First-principles data

AgNbO3 (space group Cmcm) by DFT-PBEsol => distance from Ag to its farthest first-shell neighbor 2.905 angstrom
Ag-Cu-Sn compound Ag₅CuSn₂ (space group No. 6), ε_biax = +1.6% in the (001) plane by DFT-r2SCAN => distance from Ag to its farthest first-shell neighbor 3.070 angstrom, ε⊥ (normal to the (001) plane) -2.107 %
Li₂AgAuPd₂O₄ (space group No. 25), ε_biax = -1% in the (100) plane by DFT-PBE => distance from Ag to its farthest first-shell neighbor 2.221 angstrom, ε⊥ (normal to the (100) plane) 0.661 %
MoAg (space group Cmmm), -1% uniaxial strain along [001] by DFT-PBEsol => distance from Ag to its farthest first-shell neighbor 2.911 angstrom, mean transverse strain ε_trans 0.273 %
AlAg (space group C2/m), -0.5% biaxial strain in the (100) plane by DFT-PBE => distance from Ag to its farthest first-shell neighbor 3.019 angstrom, ε⊥ (normal to the (100) plane) 0.840 %
indium silver oxide (InAg₃O₂) (space group No. 64) by DFT-PBEsol => distance from Ag to its farthest first-shell neighbor 2.062 angstrom
Ag-Pd-Au-Sn compound AgPd₆AuSn₄ (space group No. 12), ε_biax = +1% in the (001) plane by DFT-PBEsol => distance from Ag to its farthest first-shell neighbor 3.119 angstrom, ε⊥ (normal to the (001) plane) -1.526 %
silver copper tin antimonide (Ag₃Cu₃SnSb) (space group No. 25) by DFT-PBEsol => distance from Ag to its farthest first-shell neighbor 3.070 angstrom